Ge(100)-2×1:H, with a single H on every dimer atom, reaction Ge-H* + Hf(NMe2)4 → Ge-Hf(NMe2)3* + HNMe2 (Hf(NMe2)4 = tetrakis(dimethylamido)hafnium), 1.28 nm² cell; ωB97M-V//r2SCAN+rVV10 (remark: not checked against measurements); ΔE, separated reactants → adsorbed products: -0.98 eV; reaction energy from the separated reactants to the separated products: -0.55 eV; product desorption energy: 0.42 eV
amorphous HfO2 with 6.7 OH per nm², reaction CHO2* + H2O → HCOOH + OH* at a full inhibitor layer of HCOOH (bound by HCOOH + OH* → CHO2* + H2O; 6.7 per nm²), 1.19 nm² cell; optB88-vdW//r2SCAN+rVV10 (remark: r2SCAN+rVV10 missed its lab check on layers' densities and losses; one patch of a glass that a learned potential made); ΔE, separated reactants → adsorbed products: -0.27 eV; reaction energy from the separated reactants to the separated products: 0.51 eV; product desorption energy: 0.78 eV
Si(100)-2×1:H, with a single H on every dimer atom, reaction Si-H* + Ru(tmm)(CO)3 → Si-Ru(CO)3(tmm·H)* (Ru(tmm)(CO)3 = tricarbonyl(trimethylenemethane)ruthenium), 1.18 nm² cell; HSE06-D3(BJ)//r2SCAN+rVV10 (remark: not checked against measurements); energy change from isolated reactants to adsorbed products, surface annealed: -1.73 eV
bare W(110), reaction C8H10N* + H2 → PhNMe2 + H* at a full inhibitor layer of N,N-dimethylaniline (bound by PhNMe2 → C8H10N* + ½ H2; 2.0 per nm²), 1.48 nm² cell; r2SCAN+rVV10 (remark: this method missed its lab check on layers' densities and losses; other bonds change too); ΔE, separated reactants → adsorbed products: -1.33 eV; reaction energy from the separated reactants to the separated products: 2.08 eV; product desorption energy: 3.41 eV
bare amorphous Al2O3, reaction Ru(dmbd)(CO)3 → RuC9H10O3* (in which its C bonds to the surface's O; Ru(dmbd)(CO)3 = tricarbonyl(2,3-dimethylbutadiene)ruthenium), 1.11 nm² cell; optB88-vdW//r2SCAN+rVV10 (remark: not checked against measurements; one patch of a glass that a learned potential made); ΔE, separated reactants → adsorbed products: -1.19 eV
clean TiN (100) facet, reaction SiMe2(nOct)(NMe2) → C12H28NSi* + H* (by C-H scission, on the surface's metal atoms; SiMe2(nOct)(NMe2) = (dimethylamino)dimethyl(octyl)silane), 1.78 nm² cell; rev-vdW-DF2//r2SCAN+rVV10 (remark: not checked against measurements); ΔE, separated reactants → adsorbed products: -0.63 eV
methylated a-SiO2 (SiOCH model) with 2.8 Si-CH3 and 1.4 OH per nm², reaction C2H3O2* + HCl → AcOH + Cl* at a full inhibitor layer of acetic acid (bound by AcOH + OH* → C2H3O2* + H2O; 0.7 per nm²), 1.45 nm² cell; r2SCAN+rVV10 (remark: this method missed its lab check on layers' densities and losses; one patch of a glass that a learned potential made; the slab may have a lower form); ΔE, separated reactants → adsorbed products: -0.29 eV; reaction energy from the separated reactants to the separated products: 0.10 eV; product desorption energy: 0.39 eV
clean Ru(10-10), reaction [C5H14NSi]* + HfCl4 → Cl* + [C5H14NSi]HfCl3* at a full inhibitor layer of (dimethylamino)trimethylsilane (bound by SiMe3(NMe2) → SiC5H14N* + ½ H2; 2.2 per nm²), 0.92 nm² cell; rev-vdW-DF2//r2SCAN+rVV10 (remark: not checked against measurements; a product has no bond to the surface, and might desorb; its electronic state is in doubt; r2SCAN+rVV10's magnetism here may be an artefact); ΔE, separated reactants → adsorbed products: -0.33 eV
clean Cu(111), reaction [CHO2]* + Ru(tmm)(CO)3 → [CHO2]Ru(tmm)(CO)2* + CO (Ru(tmm)(CO)3 = tricarbonyl(trimethylenemethane)ruthenium) at a full inhibitor layer of HCOOH (bound by HCOOH → CHO2* + ½ H2; 6.7 per nm²), 1.48 nm² cell; rev-vdW-DF2//r2SCAN+rVV10 (remark: not checked against measurements); ΔE, separated reactants → adsorbed products: 0.73 eV; reaction energy from the separated reactants to the separated products: 0.91 eV
clean Mo(110), reaction MoO2Cl2 → MoO2Cl* + Cl* at a full inhibitor layer of (dimethylamino)dimethyl(3,3,3-trifluoropropyl)silane (bound by SiMe2(C2H4CF3)(NMe2) → SiC7H15NF3* + ½ H2; 2.0 per nm²), 1.54 nm² cell; r2SCAN+rVV10 (remark: not checked against measurements; other bonds change too; the inhibitors move aside, over an unknown barrier); ΔE, separated reactants → adsorbed products: -5.18 eV
amorphous MoO3 with 4.1 OH per nm² (a model of molybdenum's native oxide), reaction [C5H5N]* + Ru(tmm)(CO)3 → [C5H5N]Ru(tmm)(CO)2* + CO (Ru(tmm)(CO)3 = tricarbonyl(trimethylenemethane)ruthenium) at a full inhibitor layer of pyridine (bound by pyridine → C5H4N* + H*; 2.0 per nm²), less one molecule per cell,, 1.46 nm² cell; rev-vdW-DF2//r2SCAN+rVV10 (remark: not checked against measurements; one patch of a glass that a learned potential made); ΔE, separated reactants → adsorbed products: 1.36 eV
amorphous WO3 with 4.1 OH per nm² (a model of tungsten's native oxide), carrying the product of O-H* + Ru(EtCp)(NC4H4) → O-Ru(EtCp)* + pyrrole, reaction Ru(EtCp)* + H2 → RuH* + EtCpH, 1.46 nm² cell; rev-vdW-DF2//r2SCAN+rVV10 (remark: not checked against measurements; one patch of a glass that a learned potential made; the reference surface relaxed to a lower form); ΔE, separated reactants → adsorbed products: 0.28 eV; overall reaction energy, separated reactants to separated products (annealed surface): 2.61 eV
Si0.5Ge0.5(100)-(2×1), with one H on each dimer atom, reaction Si-H* + SiCl4 → Si-Cl* + SiHCl3, 1.22 nm² cell; r2SCAN+rVV10 (remark: not checked against measurements; one random arrangement of the alloy); ΔE, separated reactants → adsorbed products: -0.40 eV; reaction energy from the separated reactants to the separated products: -0.08 eV; product desorption energy: 0.32 eV
a-Ta2O5 (4.7 OH/nm²), reaction O-H* + MoCl5 → O-MoCl4* + HCl at a full inhibitor layer of butanethiol (bound by BuSH + OH* → C4H9S* + H2O; 3.1 per nm²), less one molecule per cell,, 1.27 nm² cell; r2SCAN+rVV10 (remark: not checked against measurements; one patch of a glass that a learned potential made; the slab has a lower form); reaction energy from the separated reactants to the separated products: -0.60 eV
AlN(0001), with NH2 on three in four of the top Al atoms and NH3 on the rest, carrying the product of Ru(PhEt)(Et-chd) → Ru(PhEt)* + Et-chd, reaction Ru(PhEt)* + H2 → Ru(H2)* + PhEt (with the co-reactant's H-H bond parted), 1.00 nm² cell; rev-vdW-DF2//r2SCAN+rVV10 (remark: not checked against measurements; the polar slab has an unscreened field; the precursor's own reaction is doubtful); reaction energy from the separated reactants to the separated products: 0.91 eV
hydroxylated (0001) surface of hexagonal La2O3 with 10.0 OH groups per nm², reaction [C4H9S]* + MoO2Cl2 → Cl* + [C4H9S]MoO2Cl at a full inhibitor layer of butanethiol (bound by BuSH + OH* → C4H9S* + H2O; 5.8 per nm²), 1.20 nm² cell; optB88-vdW//r2SCAN+rVV10 (remark: not checked against measurements; in the adsorbed product the ligand only bridges to the surface; other bonds change too; the slab has a lower form; the surface has many forms, and lower ones may exist); ΔE, separated reactants → adsorbed products: 0.69 eV
clean Pt(111), reaction MoO2Cl2 → MoO2Cl* + Cl* at a full inhibitor layer of acetic acid (bound by AcOH → C2H3O2* + ½ H2; 7.2 per nm²), 1.67 nm² cell; optB88-vdW//r2SCAN+rVV10 (remark: not checked against measurements; includes a rearrangement of the surface; the inhibitors move aside, over an unknown barrier); ΔE, separated reactants → adsorbed products: -0.66 eV
model of the native oxide film on cobalt, wurtzite CoO(0001) with bridging OH at a surface density of 5.7 nm⁻², reaction O-H* + MoO2Cl2 → O-MoO2Cl* + HCl at a full inhibitor layer of acetylacetone (enol) (bound by Hacac + OH* → C5H7O2* + H2O; 2.8 per nm²), less one molecule per cell,, 1.40 nm² cell; HSE06-D3(BJ)//r2SCAN+rVV10 (remark: not checked against measurements; other bonds change too); ΔE, separated reactants → adsorbed products: -3.29 eV; reaction energy from the separated reactants to the separated products: -2.77 eV
clean Co(0001), reaction [C4H10O3P]* + Ru(tmm)(CO)3 → [C4H10O3P]Ru(tmm)(CO)2* + CO (Ru(tmm)(CO)3 = tricarbonyl(trimethylenemethane)ruthenium) at a full inhibitor layer of butylphosphonic acid (bound by BuPO3H2 → PC4H10O3* + ½ H2; 5.4 per nm²), less one molecule per cell,, 1.47 nm² cell; optB88-vdW//r2SCAN+rVV10 (remark: not checked against measurements; a spectator ligand has slipped on or left its metal; other bonds change too); ΔE, separated reactants → adsorbed products: 0.81 eV
bare cubic TaN(100), distorted, reaction Mo(PhEt)2 → C16H19Mo* + H* (by C-H scission, on the surface's metal atoms; Mo(PhEt)2 = bis(ethylbenzene)molybdenum), 1.54 nm² cell; RPBE//r2SCAN+rVV10 (remark: not checked against measurements; a structure isn't fully relaxed; its electronic state is in doubt; the ideal slab's distortion is peculiar to this cell); ΔE, separated reactants → adsorbed products: 0.28 eV
amorphous Si3N4 surface with 4.3 NH2 nm⁻² and 4.3 NH nm⁻², reaction N-H* + HfCl4 → N-HfCl3* + HCl at a full inhibitor layer of (3-aminopropyl)triethoxysilane (bound by APTES → SiC9H22NO3* + H*; 1.7 per nm²), less one molecule per cell,, 1.16 nm² cell; ωB97M-V//r2SCAN+rVV10 (remark: not checked against measurements; its edge-sharing tetrahedra may be unusually reactive; one patch of a glass that a learned potential made; the slab has a lower form); ΔE, separated reactants → adsorbed products: -1.86 eV